Simulation summary

trigonal EuAl2Si2O8 (space group P-3, no. 147)
functional: r2SCAN meta-GGA
magnetic moment per atom: 0.54 μB/atom

triclinic La3RuAl (space group P-1, no. 2)
functional: r2SCAN meta-GGA
formation energy per atom: -0.31 eV atom⁻¹

orthorhombic Sc2CoAs (space group Amm2, no. 38)
functional: r2SCAN meta-GGA
mean net atomic charge of Sc from Bader analysis: 1.51 e
mean net atomic charge of Co from Bader analysis: -1.34 e
mean net atomic charge of As from Bader analysis: -1.68 e

triclinic Li4Cr3Sn2V3O16 (space group P1, no. 1)
functional: r2SCAN+U
largest sphere-integrated spin magnetic moment: 2.41 μB

Hf3Ga2Al2 (space group Immm)
functional: r2SCAN meta-GGA
unscreened intraband plasma energy: 4.43 eV
lowest unscreened intraband plasma energy over electric-field directions: 2.63 eV
lowest plasmon energy: 16.50 eV
opaque-surface solar absorptance α_sol: 45 %
T_lum (film thickness 10 nm): 24 %
width of the hyperbolic frequency range: 0.00 eV

orthorhombic Hg2InBr (space group Cmcm, no. 63)
functional: r2SCAN+rVV10
unscreened intraband plasma energy: 2.69 eV
lowest unscreened intraband plasma energy over electric-field directions: 1.21 eV
lowest plasmon energy: 0.91 eV
width of the transparency window above the plasmon: 0.46 eV
opaque-surface solar absorptance α_sol: 56 %
T_lum (film thickness 10 nm): 15 %

3R-TaS2
functional: HSE06 hybrid DFT
calculated band-gap energy: 0.46 eV

cubic MgPdAs (space group F-43m, no. 216)
functional: r2SCAN meta-GGA
Pd 4d projected DOS at the Fermi level (states/eV per Pd atom): 0.35
As 4s projected DOS at the Fermi level (states/eV per As atom): 0.046
As 4p projected DOS at the Fermi level (states/eV per As atom): 0.79